MoSi2 (I4/mmm), Fe on Si's site; PBEsol; μ_Fe of the defect atom (local, > 0 if aligned with the cell moment): 2.83 Bohr magnetons
Al (Fm-3m), Fe on Al's site; RPBE (remark: it's magnetic in only some functionals); μ_Fe of the defect atom (local, > 0 if aligned with the cell moment): 1.73 Bohr magnetons
ruthenium aluminide (Pm-3m, No. 221), Fe<sub>Al</sub> center; RPBE; μ_Fe of the defect atom (local, > 0 if aligned with the cell moment): 2.51 Bohr magnetons
scandium trialuminide (Pm-3m, No. 221), Fe<sub>Sc</sub> center; PBEsol; μ_Fe of the defect atom (local, > 0 if aligned with the cell moment): 2.15 Bohr magnetons